Compound & Symmetry & Case & Method & Result \\
\hline
trigonal ordered CuIn$_{0.5}$Ga$_{0.5}$O$_2$ & P$\bar{3}$m1, trigonal & (0001) in-plane biaxial strain of +1.2% & PBE+D4 & calculated band gap 0.39 eV \\
tetragonal PbSnO$_2$ & P4mm, tetragonal & (001) in-plane biaxial strain of +3.6% & rev-vdW-DF2 & volume per atom 19.5 Å³ per atom \\